DFT-PBEsol run on monoclinic ScGa2AlN4 [Pm], 6 GPa (remark: doubtful) finished: hole mass (harmonic mean over directions) = 1.150 m_e
DFT-PBEsol run on LaAlGeN2O2 [P3m1] finished: theoretical smallest direct gap = 1.365 eV
DFT-PBEsol run on monoclinic Ti2Nb5 [C2/m] finished: density of states within about 0.2 eV of the Fermi level = 1.524 states/eV per atom
PET-OMat-S (machine-learned potential) run on Hf5In2N3 [R-3m] finished: bulk modulus = 153 GPa
DFT-PBEsol run on tetragonal Au5AgSb [P4/mmm], biaxially strained by -4.5% in the (100) plane finished: density of states within about 0.2 eV of the Fermi level = 0.361 states/eV per atom, energy relative to the unstrained cell = 22.71 meV/atom, mean in-plane stress, positive in tension = -4.997 GPa
DFT-r2SCAN run on ErTl3 [Pm-3m] finished: largest spin moment on one atom = 2.576 μB
r2SCAN-L run on hexagonal Pd2Cd [P63/mmc] finished: volume = 16.9 Å³/atom
DFT-HSE06 run on tetragonal Y2MnPt4As3 [P-4m2] finished: density of states within about 0.2 eV of the Fermi level = 0.301 states/eV per atom, spin polarisation near the Fermi level = 8.25 %, largest spin moment on one atom = 4.285 μB
PBEsol+DMFT run on tetragonal Fe6InGe [P4/mmm] finished: theoretical band gap = 0.00 eV
DFT-PBEsol run on Fe3Pt2Pd3 [P-4m2], +4.5% biaxial strain in the (001) plane, other dimensions held finished: mean distance to the nearest neighbour = 2.723 Å, shortest distance from Pd to its first shell of neighbours = 2.713 Å, longest distance from Pd to its first shell of neighbours = 2.803 Å
HSE06+D3(BJ) run on C5H4N2O2 [P21/m], at 2 GPa finished: mean electron mass = 2.44 m_e
Stillinger-Weber (force field) run on rhombohedral CdHg3Se4 [R3m] finished: shear modulus (Hill average) = 21.52 GPa, Young's modulus (Hill average) = 56.74 GPa, elastic constant C11 = 83.57 GPa, elastic constant C12 = 37.70 GPa, elastic constant C13 = 35.00 GPa, elastic constant C33 = 86.34 GPa
PBEsol+DMFT run on orthorhombic MnFe8Pt2Pd [Amm2] (remark: not the ground state) finished: largest lasting moment of a d shell in the paramagnet = 3.616 μB, largest instantaneous moment of a d shell = 3.770 μB
DD-RSH-CAM+SOC run on SnPt2S3Se3 [P3m1], -0.8% biaxial strain in the (0001) plane finished: theoretical smallest direct gap = 1.554 eV
DFT-HSE06 run on rhombohedral Sn4SO7 [R3], applied [0001]–[1-100] shear of +3% finished: mean distance to the nearest neighbour = 2.105 Å, shortest distance from S to its first shell of neighbours = 2.380 Å, longest distance from S to its first shell of neighbours = 2.383 Å
r2SCAN+rVV10 run on monoclinic MnNiV2O7 [C2], -3% [001] uniaxial strain (remark: not the ground state) finished: theoretical band gap = 0.93 eV